Experimentally, W2C (phase not stated) has a work function of 4.58 eV (thermionic emission). PBEsol gives the (010) surface of W2C in Pbcn (9.1 Å film) a work function of 4.50 eV.
r²SCAN predicts that an isolated sheet of SbGaSe₂Te in R3m, No. 160 (3 layers) (remark: doubtful) has a work function of 4.14 eV.